Simulation summary

* CdI2-type titanium(II) chloride, temperature: 300 K: r2SCAN+U+rVV10 100 × F_cubic/F_harmonic at classical thermal displacements 23, four-phonon scattering as a percentage of all scattering of heat-carrying phonons 10, off-diagonal contribution to lattice thermal conductivity in percent 1
* Ag2GeTeS2 [Imm2], holes: r2SCAN with spin–orbit coupling (remark: The undoped crystal's own electrons and holes change the coefficient by 10 μV/K or more up to 10¹⁸ per cm³ at 600 K and up to 10¹⁹ at 900 K, and the second set's often at heavier doping and lower temperature too. Those values, of which some even have their sign reversed, hang on the gap, and on giving electrons and holes the same relaxation time. r2SCAN usually makes a gap too narrow. HSE06 gives these bands a gap of 0.97 eV) S (900 K, doping 1e+18 cm⁻³) -150 μV K⁻¹, S (900 K, doping 1e+19 cm⁻³) 172 μV K⁻¹, S (900 K, doping 1e+20 cm⁻³) 241 μV K⁻¹, S (900 K, doping 1e+21 cm⁻³) 102 μV K⁻¹
* monoclinic LiRhS₄ [P2₁/c, no. 14], temperature: 300 K: DFT-r2SCAN lattice contribution to the thermal conductivity 15 W/m·K, κ_L (isotopically pure) 15 W/m·K, lattice thermal conductivity κ_L for 100 nm grains 9.1 W/m·K, lattice contribution to the thermal diffusivity 6.9 mm²/s, isochoric heat capacity per unit volume 2.19 MJ/(m³ K), heat-capacity-weighted anharmonic phonon linewidth as a percentage of frequency 1.1
* rhombohedral CaGa₂Sb₂O₇ [R32, no. 155]: DFT-r2SCAN α_e 4.79, polaron binding energy for electrons 191 meV, mean longitudinal optical phonon energy 36 meV
* orthorhombic Na₂PtS₂ [Cmc2₁, no. 36]: r2SCAN with spin–orbit coupling (remark: The undoped crystal's own electrons and holes change the coefficient by 10 μV/K or more up to 10¹⁸ per cm³ at 900 K, and the second set's often at heavier doping and lower temperature too. Those values hang on the gap, and on giving electrons and holes the same relaxation time. r2SCAN usually makes a gap too narrow. HSE06 gives these bands a gap of 2.26 eV) intrinsic Seebeck coefficient at 900 K -393 μV K⁻¹
* YInS3 [Ama2]: DFT-HSE06 ε_∞ 4.86, refractive index 2.20, double refraction 0.277, below-bandgap Fresnel reflectance 0.141, electronic contribution to the polarizability 18.2 Å³ per formula unit
* monoclinic PdSiSeS₂ [C2/m, no. 12], temperature: 600 K: r2SCAN+rVV10 lattice contribution to the thermal conductivity parallel to a 0.73 W/m·K, lattice thermal conductivity along [010] 16 W/m·K, LTC along the c-axis 0.77 W/m·K
* monoclinic ThTa₂O₇ [C2/m, no. 12], temperature: 300 K: DFT-r2SCAN a-axis lattice thermal conductivity of a single 100 nm grain 1.5 W/m·K, intragranular κ_lat along the b axis (grain size 100 nm) 4.1 W/m·K, intragranular κ_lat along the c axis (grain size 100 nm) 2.0 W/m·K